First-principles data

When CaMg2Rh (space group Cmcm) is calculated with r²SCAN, for the best-conducting or the mean polarisation, the lowest plasmon energy for the electric field along the most conductive direction or averaged over directions is 9.59 eV.

When NbVRe2 (space group Fm-3m) is calculated with DFT-PBE, the ρ is 14.07 g cm⁻³, the formation energy with respect to competing phases is -15 meV/atom, the E_coh is 7.28 eV/atom and the DOS(EF) is 0.37 per eV per atom.

When NdZnSbO (space group P4/nmm) is calculated with DFT-r2SCAN (remark: 4f moments left out), the total magnetic moment per atom is 0.00 μB/atom.

When GaS (space group Pnnm) is calculated with DFT-r2SCAN, the CBM effective mass is 0.71 mₑ.